Calculated properties

Cs3NbPoS3 (R3m) by r2SCAN+rVV10 -> valence-band hole effective mass within the ab plane 8.7 mₑ, hole mass parallel to the c-axis 12 mₑ
Zr-Co-Cu-Al compound Zr3Co2CuAl3 (P-62m, #189) by DFT-r2SCAN -> ε″ (interband, 3 eV) 16, ε″ (interband, 5 eV) 9.8